Computed values

RPBE + transition-state theory with r2SCAN vibrations run on isolated Mo adatom on C11b-phase MoSi₂(110) with Mo/Si termination, bulk-terminated surface (remark: the same calculation in r2SCAN missed its lab check on pure metals' adatoms; its lowest form is Mo on Si's site plus Si adatom; uses lower magnetic states in which it wasn't relaxed; this ideal face wouldn't be stable in equilibrium; may not be converged with the cell's size) finished: log10 of the surface mass-transport diffusivity δD in cm³/s at 100 °C (along [-110], stoichiometric crystal) = -56.3, log10 of the surface mass-transport diffusivity δD in cm³/s at 300 °C (along [-110], stoichiometric crystal) = -39.9, log10 of the surface mass-transport diffusivity δD in cm³/s at 400 °C (along [-110], stoichiometric crystal) = -35.4